Computed values

hydrolytic cleavage of the silicon–carbon bond in Si(OH)<sub>3</sub>-CH<sub>2</sub>CH<sub>2</sub>SiH<sub>3</sub> (a molecular model for SiC or SiCO) by liquid water, 3 additional explicit water molecules, pure water, direct pathway without an adduct / ωB97M-V/SMD//B3LYP-D4 (remark: this method missed its lab check; the change with temperature is unreliable) / free energy of activation ΔG<sub>act</sub> (80 °C, max. rise from reactants or any prior minimum) 210.8 kJ/mol / decadic logarithm of the Eyring–Polanyi rate per bond in s⁻¹ at 80 °C in neat water -18.3 / free energy of activation ΔG<sub>act</sub> (160 °C, max. rise from reactants or any prior minimum) 225.8 kJ/mol / decadic logarithm of the Eyring–Polanyi rate per bond in s⁻¹ at 160 °C in neat water -14.3
HF<sub>2</sub>⁻ attack on a Ga(OH)<sub>2</sub>(H<sub>2</sub>O)-AsH<sub>2</sub> cluster representing GaAs with Ga–As bond rupture in aqueous medium, 3 added explicit waters, c(etchant) = 1 mol/L, via initial addition of the new group to the metal / ωB97M-V/SMD//B3LYP-D4 (remark: this method missed its lab check; the change with temperature is unreliable; the metal has fewer neighbors than in many solids, so may react far more easily than its film; the metal may hold too few waters; ωB97M-V's barriers on metals are below measured ones) / Gibbs free energy barrier at 80 °C (largest rise from the reactants or any preceding minimum, including off-path minima) 87.1 kJ/mol / log10 of the Eyring rate constant per bond (s⁻¹) at 80 °C and 1 M etchant 0.0
aqueous-phase HCl attack that cleaves the Hf–O bond of the Hf-silicate model cluster Hf(OH)<sub>3</sub>-OSi(OH)<sub>3</sub>, 3 extra explicit H2O, [preassociated etchant] = 1 M, via initial coordination of the entering group to the metal / ωB97M-V/SMD//B3LYP-D4 (remark: this method missed its lab check; the change with temperature is unreliable; rough, as its top isn't a saddle; the metal has fewer neighbors than in many solids, so may react far more easily than its film; the metal may hold too few waters; ωB97M-V's barriers on metals are below measured ones; forms with a further bridge, which can be much lower, were left out) / free energy of activation ΔG<sub>act</sub> (80 °C, max. rise from reactants or any prior minimum) 77.0 kJ/mol / common logarithm of the transition-state theory (TST) rate per bond per second with 1 molar pre-associated etchant at 80 °C 1.5
aqueous cleavage of the Si-O bond of Si(CH3)3-OSi(OH)3 (a cluster model of a silylated oxide or low-k film) by F⁻ with NH4⁺, extra explicit H2O: 3, etchant: 1 mol/L, preassociated, mechanism: associative / ωB97M-V/SMD//B3LYP-D4 (remark: this method missed its lab check; the change with temperature is unreliable) / free energy of activation ΔG<sub>act</sub> (80 °C, max. rise from reactants or any prior minimum) 97.7 kJ/mol / common logarithm of the transition-state theory (TST) rate per bond per second with 1 molar pre-associated etchant at 80 °C -1.6
Si–O scission in SiO<sub>2</sub> by F⁻(aq) with NH<sub>4</sub>⁺(aq) (cluster model: Si(OH)F<sub>2</sub>-OSiH<sub>3</sub>), extra explicit H2O: 3, etchant: 1 mol/L, preassociated, mechanism: associative / ωB97M-V/SMD//B3LYP-D4 (remark: this method missed its lab check; the change with temperature is unreliable) / free energy of activation ΔG<sub>act</sub> (80 °C, max. rise from reactants or any prior minimum) 62.4 kJ/mol / common logarithm of the transition-state theory (TST) rate per bond per second with 1 molar pre-associated etchant at 80 °C 3.6
OH⁻ attack on a Si(CH<sub>3</sub>)<sub>3</sub>-NHSiH<sub>3</sub> cluster representing SiCN with Si–N bond rupture in aqueous medium, explicit solvation by 3 further H2O, 1 mol dm⁻³ etchant, by an associative mechanism / ωB97M-V/SMD//B3LYP-D4 (remark: this method missed its lab check; the change with temperature is unreliable; ωB97M-V's Si-N barriers are far below those from measured etch rates) / free energy of activation ΔG<sub>act</sub> (80 °C, max. rise from reactants or any prior minimum) 104.0 kJ/mol / log10 of the Eyring rate constant per bond (s⁻¹) at 80 °C and 1 M etchant -2.5
the aqueous cleavage of the Si-Si bond of SiH3-SiH3 (a cluster model of silicon) by water (helped by HF), 3 further explicit waters, etchant at 1 mol/L, direct path with no adduct / ωB97M-V/SMD//B3LYP-D4 (remark: this method missed its lab check; the change with temperature is unreliable) / free energy of activation ΔG<sub>act</sub> (80 °C, max. rise from reactants or any prior minimum) 146.3 kJ/mol / log10 of the Eyring rate constant per bond (s⁻¹) at 80 °C and 1 M etchant -8.8
Al–F bond-breaking reaction of AlF<sub>2</sub>(H<sub>2</sub>O)<sub>3</sub>-F with HF in water, 3 added explicit waters, c(etchant) = 1 mol/L, via initial addition of the new group to the metal / ωB97M-V/SMD//B3LYP-D4 (remark: this method missed its lab check; the change with temperature is unreliable; ωB97M-V's barriers on metals are below measured ones) / free energy of activation ΔG<sub>act</sub> (80 °C, max. rise from reactants or any prior minimum) 34.6 kJ/mol / log10 of the Eyring rate constant per bond (s⁻¹) at 80 °C and 1 M etchant 7.8
aqueous cleavage of the Sn-O bond of Sn(OH)3-OIn(OH)2(H2O) (a cluster model of an oxide of In, Ga, Zn or Sn, such as IGZO or ITO) by HF2⁻, 3 added explicit waters, c(etchant) = 1 mol/L, via initial addition of the new group to the metal / ωB97M-V/SMD//B3LYP-D4 (remark: this method missed its lab check; the change with temperature is unreliable; the metal has fewer neighbors than in many solids, so may react far more easily than its film; the metal may hold too few waters; ωB97M-V's barriers on metals are below measured ones; forms with a further bridge, which can be much lower, were left out) / free energy of activation ΔG<sub>act</sub> (80 °C, max. rise from reactants or any prior minimum) 54.7 kJ/mol / log10 of the Eyring rate constant per bond (s⁻¹) at 80 °C and 1 M etchant 4.8
H<sub>2</sub>PO<sub>4</sub>⁻-induced splitting of the Ti–N bond in the oxidized titanium nitride surface model Ti(OH)<sub>3</sub>-NHTi(OH)<sub>3</sub> under aqueous conditions, 3 added explicit waters, c(etchant) = 1 mol/L, via initial addition of the new group to the metal / ωB97M-V/SMD//B3LYP-D4 (remark: this method missed its lab check; the change with temperature is unreliable; the metal has fewer neighbors than in many solids, so may react far more easily than its film; the metal may hold too few waters; ωB97M-V's barriers on metals are below measured ones; forms with a further bridge, which can be much lower, were left out) / free energy of activation ΔG<sub>act</sub> (80 °C, max. rise from reactants or any prior minimum) 33.3 kJ/mol / log10 of the Eyring rate constant per bond (s⁻¹) at 80 °C and 1 M etchant 7.9 / free energy of activation ΔG<sub>act</sub> (160 °C, max. rise from reactants or any prior minimum) 32.5 kJ/mol / log10 of the Eyring rate constant per bond (s⁻¹) at 160 °C and 1 M etchant 9.0
aqueous cleavage of the Si-N bond of Si(SiH3)(NH2)2-NHSiH3 (a cluster model of silicon-rich nitride) by acid hydrolysis with H3O⁺, explicit solvation by 3 further H2O, 1 mol dm⁻³ etchant, by an associative mechanism / ωB97M-V/SMD//B3LYP-D4 (remark: this method missed its lab check; the change with temperature is unreliable; probably overstates the barrier, as another protonated group would leave first; ωB97M-V's Si-N barriers are far below those from measured etch rates) / Gibbs free energy barrier at 80 °C (largest rise from the reactants or any preceding minimum, including off-path minima) 67.6 kJ/mol / log10 of the Eyring rate constant per bond (s⁻¹) at 80 °C and 1 M etchant 2.9 / Gibbs free energy barrier at 160 °C (largest rise from the reactants or any preceding minimum, including off-path minima) 70.3 kJ/mol / log10 of the Eyring rate constant per bond (s⁻¹) at 160 °C and 1 M etchant 4.5
the aqueous oxidation of the Si-As bond of Si(OH)3-AsH2 (a cluster model of arsenic-doped silicon) by HO2⁻, 3 further explicit waters, etchant at 1 mol/L, multistep oxidation / ωB97M-V/SMD//B3LYP-D4 (remark: this method missed its lab check; the change with temperature is unreliable) / free energy of activation ΔG<sub>act</sub> (80 °C, max. rise from reactants or any prior minimum) 41.8 kJ/mol / log10 of the Eyring rate constant per bond (s⁻¹) at 80 °C and 1 M etchant 6.7
the aqueous cleavage of the Si-Si bond of SiF-Si under the dimer of a nine-atom cage cut from Si(100) and capped with H (a cluster model of silicon) by F⁻, 3 further explicit waters, etchant at 1 mol/L, associative path / ωB97M-V/SMD//B3LYP-D4 (remark: this method missed its lab check; the change with temperature is unreliable; rough, as its top isn't a saddle) / free energy of activation ΔG<sub>act</sub> (80 °C, max. rise from reactants or any prior minimum) 73.4 kJ/mol / log10 of the Eyring rate constant per bond (s⁻¹) at 80 °C and 1 M etchant 2.0
OH⁻ attack on a GeHF<sub>2</sub>-SiH<sub>3</sub> cluster representing SiGe with Ge–Si bond rupture in aqueous medium, explicit solvation by 3 further H2O, 1 mol dm⁻³ etchant, by an associative mechanism / ωB97M-V/SMD//B3LYP-D4 (remark: this method missed its lab check; the change with temperature is unreliable; rough, as its top isn't a saddle; ωB97M-V's barriers for Ge and SiGe are far above those from measured etch rates) / free energy of activation ΔG<sub>act</sub> (80 °C, max. rise from reactants or any prior minimum) 131.3 kJ/mol / log10 of the Eyring rate constant per bond (s⁻¹) at 80 °C and 1 M etchant -6.6
reaction in which H<sub>2</sub>O<sub>2</sub> oxidizes the Si-Si bond of the silicon model cluster Si(SiH<sub>3</sub>)F<sub>2</sub>-SiH<sub>3</sub> in water, stepwise oxidative pathway, 1 M etchant, 3 added explicit waters / ωB97M-V/SMD//B3LYP-D4 (remark: this method missed its lab check; the change with temperature is unreliable) / free energy of activation ΔG<sub>act</sub> (80 °C, max. rise from reactants or any prior minimum) 75.3 kJ/mol / log10 of the Eyring rate constant per bond (s⁻¹) at 80 °C and 1 M etchant 1.7
aqueous cleavage of the Si-O bond of Si(OH)F2-OH by OH⁻, explicit solvation by 3 further H2O, 1 mol dm⁻³ etchant, by an associative mechanism / ωB97M-V/SMD//B3LYP-D4 (remark: this method missed its lab check; the change with temperature is unreliable) / free energy of activation ΔG<sub>act</sub> (80 °C, max. rise from reactants or any prior minimum) 74.6 kJ/mol / log10 of the Eyring rate constant per bond (s⁻¹) at 80 °C and 1 M etchant 1.8
aqueous cleavage of the Si-C bond of Si(OH)3-CH=CH2 (a cluster model of a low-k film, as made or after a plasma) by HF, explicit solvation by 3 further H2O, 1 mol dm⁻³ etchant, by an associative mechanism / ωB97M-V/SMD//B3LYP-D4 (remark: this method missed its lab check; the change with temperature is unreliable) / free energy of activation ΔG<sub>act</sub> (80 °C, max. rise from reactants or any prior minimum) 146.7 kJ/mol / log10 of the Eyring rate constant per bond (s⁻¹) at 80 °C and 1 M etchant -8.8
HF/H<sub>3</sub>O⁺-mediated cleavage of the Ti–N bond in aqueous solution (oxidised titanium nitride surface modelled as a TiF<sub>3</sub>-NH<sub>2</sub> cluster), 3 extra explicit H2O, [preassociated etchant] = 1 M, via initial coordination of the entering group to the metal / ωB97M-V/SMD//B3LYP-D4 (remark: this method missed its lab check; the change with temperature is unreliable; the metal has fewer neighbors than in many solids, so may react far more easily than its film; the metal may hold too few waters; ωB97M-V's barriers on metals are below measured ones) / free energy of activation ΔG<sub>act</sub> (80 °C, max. rise from reactants or any prior minimum) 63.0 kJ/mol / common logarithm of the transition-state theory (TST) rate per bond per second with 1 molar pre-associated etchant at 80 °C 3.6
Si nitride Si-N bond cleavage by NH<sub>2</sub>O⁻ (Si(NH<sub>2</sub>)<sub>2</sub>(OH)-NHSiH<sub>3</sub> cluster, aqueous phase), explicit solvation by 3 further H2O, 1 mol dm⁻³ etchant, by an associative mechanism / ωB97M-V/SMD//B3LYP-D4 (remark: this method missed its lab check; the change with temperature is unreliable; ωB97M-V's Si-N barriers are far below those from measured etch rates) / free energy of activation ΔG<sub>act</sub> (80 °C, max. rise from reactants or any prior minimum) 61.5 kJ/mol / log10 of the Eyring rate constant per bond (s⁻¹) at 80 °C and 1 M etchant 3.8
aqueous-phase scission of the silicon–germanium bond in SiH<sub>2</sub>(GeH<sub>3</sub>)-GeH<sub>3</sub> (a molecular model for SiGe) by HCl, 3 extra explicit H2O, [preassociated etchant] = 1 M, direct route, no adduct / ωB97M-V/SMD//B3LYP-D4 (remark: this method missed its lab check; the change with temperature is unreliable; rough, as its top isn't a saddle; ωB97M-V's barriers for Ge and SiGe are far above those from measured etch rates) / free energy of activation ΔG<sub>act</sub> (80 °C, max. rise from reactants or any prior minimum) 118.1 kJ/mol / common logarithm of the transition-state theory (TST) rate per bond per second with 1 molar pre-associated etchant at 80 °C -4.6
aqueous oxidation of the Ge-H bond of GeH(GeH3)2-H (a cluster model of germanium) by H2O2 with HCl, 1 mol dm⁻³ preassociated etchant, 3 further water molecules treated explicitly, oxidation in one elementary step / ωB97M-V/SMD//B3LYP-D4 (remark: this method missed its lab check; the change with temperature is unreliable; B3LYP-D4 and ωB97M-V disagree, so the saddle may be misplaced; ωB97M-V's barriers for Ge and SiGe are far above those from measured etch rates) / free energy of activation ΔG<sub>act</sub> (80 °C, max. rise from reactants or any prior minimum) 135.6 kJ/mol / common logarithm of the transition-state theory (TST) rate per bond per second with 1 molar pre-associated etchant at 80 °C -7.2
aqueous-phase scission of the silicon–oxygen bond in Si(OH)<sub>3</sub>-OSiH<sub>3</sub> (a molecular model for SiO<sub>2</sub>) by HF, 1 further explicit water, etchant at 1 mol/L, associative path / ωB97M-V/SMD//B3LYP-D4 (remark: this method missed its lab check; the change with temperature is unreliable) / free energy of activation ΔG<sub>act</sub> (80 °C, max. rise from reactants or any prior minimum) 82.3 kJ/mol / log10 of the Eyring rate constant per bond (s⁻¹) at 80 °C and 1 M etchant 0.7
Si nitride Si-N bond cleavage by NH<sub>2</sub>O⁻ (Si(NHSiH<sub>3</sub>)<sub>2</sub>F-NHSiH<sub>3</sub> cluster, aqueous phase), explicit solvation by 3 further H2O, 1 mol dm⁻³ etchant, by an associative mechanism / ωB97M-V/SMD//B3LYP-D4 (remark: this method missed its lab check; the change with temperature is unreliable; ωB97M-V's Si-N barriers are far below those from measured etch rates) / free energy of activation ΔG<sub>act</sub> (80 °C, max. rise from reactants or any prior minimum) 58.9 kJ/mol / log10 of the Eyring rate constant per bond (s⁻¹) at 80 °C and 1 M etchant 4.2
the aqueous cleavage of the Ge-Si bond of GeH2(SiH3)-SiH3 (a cluster model of SiGe) by water, 3 further explicit waters, in pure water, direct path with no adduct / ωB97M-V/SMD//B3LYP-D4 (remark: this method missed its lab check; the change with temperature is unreliable; ωB97M-V's barriers for Ge and SiGe are far above those from measured etch rates) / free energy of activation ΔG<sub>act</sub> (80 °C, max. rise from reactants or any prior minimum) 201.6 kJ/mol / decadic logarithm of the Eyring–Polanyi rate per bond in s⁻¹ at 80 °C in neat water -17.0 / free energy of activation ΔG<sub>act</sub> (160 °C, max. rise from reactants or any prior minimum) 212.2 kJ/mol / decadic logarithm of the Eyring–Polanyi rate per bond in s⁻¹ at 160 °C in neat water -12.6
Si-O bond-breaking step in PSG wet etching by aqueous HF (cluster model SiF<sub>3</sub>-OPO(OH)<sub>2</sub>), explicit solvation by 3 further H2O, 1 mol dm⁻³ etchant, by an associative mechanism / ωB97M-V/SMD//B3LYP-D4 (remark: this method missed its lab check; the change with temperature is unreliable) / free energy of activation ΔG<sub>act</sub> (80 °C, max. rise from reactants or any prior minimum) 39.9 kJ/mol / log10 of the Eyring rate constant per bond (s⁻¹) at 80 °C and 1 M etchant 7.0
the aqueous cleavage of the Si-N bond of Si(CH3)3-NHSiH3 (a cluster model of SiCN) by acid hydrolysis with H3O⁺, 3 further explicit waters, etchant at 1 mol/L, associative path / ωB97M-V/SMD//B3LYP-D4 (remark: this method missed its lab check; the change with temperature is unreliable; ωB97M-V's Si-N barriers are far below those from measured etch rates) / free energy of activation ΔG<sub>act</sub> (80 °C, max. rise from reactants or any prior minimum) 42.4 kJ/mol / log10 of the Eyring rate constant per bond (s⁻¹) at 80 °C and 1 M etchant 6.6 / free energy of activation ΔG<sub>act</sub> (160 °C, max. rise from reactants or any prior minimum) 56.7 kJ/mol / log10 of the Eyring rate constant per bond (s⁻¹) at 160 °C and 1 M etchant 6.1
aqueous-phase scission of the scandium–oxygen bond in Sc(OH)<sub>2</sub>(H<sub>2</sub>O)-OSc(OH)<sub>2</sub>(H<sub>2</sub>O) (a molecular model for Sc<sub>2</sub>O<sub>3</sub>) by H<sub>3</sub>PO<sub>4</sub>, 3 added explicit waters, c(etchant) = 1 mol/L, via initial addition of the new group to the metal / ωB97M-V/SMD//B3LYP-D4 (remark: this method missed its lab check; the change with temperature is unreliable; the metal has fewer neighbors than in many solids, so may react far more easily than its film; the metal may hold too few waters; ωB97M-V's barriers on metals are below measured ones; forms with a further bridge, which can be much lower, were left out) / free energy of activation ΔG<sub>act</sub> (80 °C, max. rise from reactants or any prior minimum) 58.6 kJ/mol / log10 of the Eyring rate constant per bond (s⁻¹) at 80 °C and 1 M etchant 4.2 / free energy of activation ΔG<sub>act</sub> (160 °C, max. rise from reactants or any prior minimum) 60.8 kJ/mol / log10 of the Eyring rate constant per bond (s⁻¹) at 160 °C and 1 M etchant 5.6
H<sub>3</sub>O⁺-mediated Si–O bond hydrolysis in Si(OH)<sub>2</sub>F–OSiH<sub>3</sub> (SiO<sub>2</sub> cluster model) in aqueous solution, explicit solvation by 6 further H2O, 1 mol dm⁻³ etchant, by an associative mechanism / ωB97M-V/SMD//B3LYP-D4 (remark: this method missed its lab check; the change with temperature is unreliable; probably too high, as the hydronium must stay beside the bond) / free energy of activation ΔG<sub>act</sub> (80 °C, max. rise from reactants or any prior minimum) 76.7 kJ/mol / log10 of the Eyring rate constant per bond (s⁻¹) at 80 °C and 1 M etchant 1.5 / free energy of activation ΔG<sub>act</sub> (160 °C, max. rise from reactants or any prior minimum) 95.2 kJ/mol / log10 of the Eyring rate constant per bond (s⁻¹) at 160 °C and 1 M etchant 1.5
Si–N bond cleavage by HF at Si(NH<sub>2</sub>)<sub>2</sub>-NH in the Si(NH<sub>2</sub>)<sub>2</sub>NH(SiH<sub>2</sub>NH)<sub>3</sub> ring (silicon nitride cluster model) in aqueous solution, explicit solvation by 3 further H2O, 1 mol dm⁻³ etchant, by an associative mechanism / ωB97M-V/SMD//B3LYP-D4 (remark: this method missed its lab check; the change with temperature is unreliable; probably overstates the barrier, as another protonated group would leave first; ωB97M-V's Si-N barriers are far below those from measured etch rates) / free energy of activation ΔG<sub>act</sub> (80 °C, max. rise from reactants or any prior minimum) 63.2 kJ/mol / log10 of the Eyring rate constant per bond (s⁻¹) at 80 °C and 1 M etchant 3.5
aqueous cleavage of the Si-O bond of C8H24O4Si4 (SMILES C[Si]1(C)O[Si](C)(C)O[Si:1](C)(C)[O:2][Si](C)(C)O1, between its mapped atoms) by acid hydrolysis with H3O⁺, explicit solvation by 3 further H2O, 1 mol dm⁻³ etchant, by an associative mechanism / ωB97M-V/SMD//B3LYP-D4 (remark: this method missed its lab check; the change with temperature is unreliable; probably too high, as the hydronium must stay beside the bond) / free energy of activation ΔG<sub>act</sub> (80 °C, max. rise from reactants or any prior minimum) 107.4 kJ/mol / log10 of the Eyring rate constant per bond (s⁻¹) at 80 °C and 1 M etchant -3.0 / free energy of activation ΔG<sub>act</sub> (160 °C, max. rise from reactants or any prior minimum) 124.4 kJ/mol / log10 of the Eyring rate constant per bond (s⁻¹) at 160 °C and 1 M etchant -2.1
attack of H<sub>3</sub>PO<sub>4</sub>(aq) that breaks the Si–N bond of Si(NHSiH<sub>3</sub>)<sub>3</sub>-NH<sub>2</sub> (a cluster representing silicon nitride), explicit solvation by 3 further H2O, 1 mol dm⁻³ etchant, by an associative mechanism / ωB97M-V/SMD//B3LYP-D4 (remark: this method missed its lab check; the change with temperature is unreliable; ωB97M-V's Si-N barriers are far below those from measured etch rates) / free energy of activation ΔG<sub>act</sub> (80 °C, max. rise from reactants or any prior minimum) 29.7 kJ/mol / log10 of the Eyring rate constant per bond (s⁻¹) at 80 °C and 1 M etchant 8.5 / free energy of activation ΔG<sub>act</sub> (160 °C, max. rise from reactants or any prior minimum) 46.4 kJ/mol / log10 of the Eyring rate constant per bond (s⁻¹) at 160 °C and 1 M etchant 7.4
the aqueous cleavage of the Ge-O bond of GeH(GeH3)2-OH (a cluster model of germanium) by F⁻, 3 further explicit waters, etchant at 1 mol/L, associative path / ωB97M-V/SMD//B3LYP-D4 (remark: this method missed its lab check; the change with temperature is unreliable; rough, as its top isn't a saddle) / free energy of activation ΔG<sub>act</sub> (80 °C, max. rise from reactants or any prior minimum) 96.8 kJ/mol / log10 of the Eyring rate constant per bond (s⁻¹) at 80 °C and 1 M etchant -1.4